Within PBEsol, VNb₃Se₆ (P6₃22, hexagonal) (+2.25% strain along the [11̄00] axis, no transverse cell relaxation) is found to have an average distance from each atom to its closest neighbor of 2.538 Å, a shortest center-to-vertex distance in the Se coordination polyhedron of 2.511 Å and a longest Se–neighbour distance in the first coordination sphere of 2.618 Å.
ordered NaCl₀.₇₅Br₀.₂₅ (P4/mmm, tetragonal) (with the lattice vectors of Ag₄Cl₃Br) was studied in PBEsol, where its average distance from each atom to its closest neighbor equals 2.910 Å and its mean first-shell distance at the Na site equals 3.049 Å.
calcium hafnium oxide (Pm3̄m, cubic) (with the lattice vectors of SrHfO₃) was studied in PBE, where its average distance from each atom to its closest neighbor equals 2.241 Å and its average distance from the Ca site to its 12 nearest neighbors equals 2.926 Å.
A sheet of MnBi2S4 was studied in PBEsol, where its average distance from each atom to its closest neighbor equals 2.649 Å, its height difference Δz between the highest and lowest atoms equals 9.515 Å, its cell parameter a equals 3.880 Å and its average distance from the S site to its 3 nearest neighbors equals 2.643 Å.
ordered Ba₀.₅Sr₀.₅NbO₃ (P4/mmm, tetragonal) (+2.25% [110]/[001] shear strain) was studied in r2SCAN, where its average distance from each atom to its closest neighbor equals 2.196 Å, its shortest center-to-vertex distance in the Nb coordination polyhedron equals 2.034 Å and its longest Nb–neighbour distance in the first coordination sphere equals 2.036 Å.
CdZnTe2 (R3m) (+2.4% shear strain between [1-100] and [0001]) was studied in PBEsol, where its average distance from each atom to its closest neighbor equals 2.678 Å, its shortest center-to-vertex distance in the Te coordination polyhedron equals 2.630 Å and its longest Te–neighbour distance in the first coordination sphere equals 2.800 Å.
Si3CGe2 (Cm) (+2% biaxial strain in the (010) plane, other dimensions held) was studied in PBEsol, where its average distance from each atom to its closest neighbor equals 2.136 Å, its shortest center-to-vertex distance in the Ge coordination polyhedron equals 2.290 Å and its longest Ge–neighbour distance in the first coordination sphere equals 2.538 Å.
Within PBEsol, TaN (P63/mmc) (on the lattice of MoN) is found to have an average distance from each atom to its closest neighbor of 2.160 Å and an average distance from the Ta site to its 6 nearest neighbors of 2.160 Å.
TiSi2O6 (C222) (on the lattice of GeSi2O6) was studied in LDA, where its average distance from each atom to its closest neighbor equals 1.618 Å and its average distance from the Ti site to its 4 nearest neighbors equals 1.764 Å.
Within PBE, ordered In₀.₈Ga₀.₂P₀.₂Sb₀.₈ (Cm, monoclinic) ((010) biaxial strain, ε_∥ = +2%, ε_⊥ = 0) is found to have an average distance from each atom to its closest neighbor of 2.724 Å, a shortest center-to-vertex distance in the Sb coordination polyhedron of 2.726 Å and a longest Sb–neighbour distance in the first coordination sphere of 2.941 Å.
Within rev-vdW-DF2, Pb₂Si₃C₃Sn₂ (R3m, rhombohedral) (with the lattice vectors of Ge₂Si₃C₃Sn₂) is found to have an average distance from each atom to its closest neighbor of 2.109 Å and a mean first-shell distance at the Pb site of 2.769 Å.
Within PBEsol, K₂HF (P4/mmm, tetragonal) ((110) biaxial strain, ε_∥ = +3%, ε_⊥ = 0) is found to have an average distance from each atom to its closest neighbor of 2.711 Å, a shortest center-to-vertex distance in the H coordination polyhedron of 2.711 Å and a longest H–neighbour distance in the first coordination sphere of 2.792 Å.
TiTa₅C₆ (Cmmm, orthorhombic) (+1.5% strain along the [100] axis, no transverse cell relaxation) was studied in PBEsol, where its average distance from each atom to its closest neighbor equals 2.191 Å.
Within PBE, ordered Zr₀.₅Hf₀.₅N (P4/mmm, tetragonal) (with the lattice vectors of ZrTiN₂) is found to have an average distance from each atom to its closest neighbor of 2.218 Å and an average distance from the Hf site to its 6 nearest neighbors of 2.225 Å.
Within r2SCAN, V₃Nb₂Ta₂N₇ (C2/m, monoclinic) ((001) biaxial strain, ε_∥ = +2.4%, ε_⊥ = 0) is found to have an average distance from each atom to its closest neighbor of 2.084 Å, a shortest center-to-vertex distance in the N coordination polyhedron of 1.997 Å and a longest N–neighbour distance in the first coordination sphere of 2.430 Å.
SnSTe (P6₃mc, hexagonal) (with the lattice vectors of WSTe) was studied in r2SCAN+D3(BJ), where its average distance from each atom to its closest neighbor equals 2.716 Å and its average distance from the Sn site to its 6 nearest neighbors equals 2.809 Å.
Within rev-vdW-DF2, GeBiGaTe₄ (R3m, rhombohedral) ((0001) biaxial strain, ε_∥ = +2%, ε_⊥ = 0) is found to have an average distance from each atom to its closest neighbor of 2.966 Å, a shortest center-to-vertex distance in the Bi coordination polyhedron of 3.074 Å and a longest Bi–neighbour distance in the first coordination sphere of 3.286 Å.
WTaN₂ (P6̄m2, hexagonal) (with the lattice vectors of TaNbN₂) was studied in PBE, where its average distance from each atom to its closest neighbor equals 2.231 Å and its average distance from the W site to its 6 nearest neighbors equals 2.226 Å.
Within PBE, Ti₂SnPb₃O₉ (P3̄m1, trigonal) is found to have an average distance from each atom to its closest neighbor of 2.114 Å and a cell parameter a of 5.682 Å.
HgSnAsBi (R3m, rhombohedral) (with the lattice vectors of HgGeAsBi) was studied in PBE, where its average distance from each atom to its closest neighbor equals 2.673 Å and its average distance from the Sn site to its 4 nearest neighbors equals 2.745 Å.
tetragonal tungsten monoboride ((001) biaxial strain, ε_∥ = -3%, ε_⊥ = 0) was studied in LDA, where its average distance from each atom to its closest neighbor equals 2.030 Å, its shortest center-to-vertex distance in the B coordination polyhedron equals 1.822 Å and its longest B–neighbour distance in the first coordination sphere equals 1.822 Å.
CoSbO₄ (I4̄m2, tetragonal) ((100) biaxial strain, ε_∥ = +1.6%, ε_⊥ = 0) was studied in PBE, where its average distance from each atom to its closest neighbor equals 1.952 Å, its shortest center-to-vertex distance in the Co coordination polyhedron equals 1.906 Å and its longest Co–neighbour distance in the first coordination sphere equals 2.023 Å.
Within r2SCAN, ordered CaHf₀.₅Zr₀.₅O₃ (Fm3̄m, cubic) (with the lattice vectors of Sr₂HfZrO₆) is found to have an average distance from each atom to its closest neighbor of 2.233 Å and an average distance from the Ca site to its 12 nearest neighbors of 2.922 Å.
disodium oxide (Fm3̄m, cubic) (+2.4% strain along the [111] axis, no transverse cell relaxation) was studied in PBE, where its average distance from each atom to its closest neighbor equals 2.429 Å, its shortest center-to-vertex distance in the Na coordination polyhedron equals 2.429 Å and its longest Na–neighbour distance in the first coordination sphere equals 2.479 Å.